Formula & Case & Functional & Remark & Result & expt. \\
\hline
aqueous oxidation of the Si-Si bond of Si(OSiH3)(SiH3)(OH)-SiH3 (a cluster model of silicon with oxygen) by peracetic acid & extra explicit H2O: 3, etchant: 1 M, path: alternative to the lowest found, mechanism: one-step oxidation & LC-ωPBE-D3(BJ)/SMD//B3LYP-D4 & this method missed its lab check & Gibbs energy barrier at 25 °C (largest rise from the reactants or any minimum reached first) 102.0 kJ/mol & - \\
conversion of surface-bound cyclo[C(CH3)CH2CH2CH2CH] to surface-bound cyclo[C(CH3)CH2CH2CHCH] and one hydrogen adatom on the scandium/silicon-terminated (010) face of ScSi (cell edges c < a < b) & - & rev-vdW-DF2 & the program warned about an electronic state & C-H distance in the transition state (breaking bond) 1.60 Å; magnitude of the transition state's imaginary frequency (rigid slab) 849 cm-1; net Bader charge on the adsorbate in the transition state -1.01 e; zero-point correction to the forward barrier -0.19 eV & - \\
AlN(10-10) with all Al on-top sites singly occupied by NH2 and all N on-top sites by H & band of the Mo-Cl stretch of Cl bonded to Mo (one mode per cell) at the reacting site after the step N-H* + MoO2Cl2 → N-MoO2Cl* + HCl, cell covering 0.9 square nanometres & rev-vdW-DF2 & the product may have lower forms & mean length of the stretching bonds 2.390 Å & - \\
fcc Pb & - & RPBE & the lattice has imaginary phonons at 295 K in one or more functionals & lattice constant a 5.1057 Å & a = 4.953 Å (fcc, polycrystal, phase in warm-pressed Si-Pb(-Bi) compact, X-ray diffraction) \\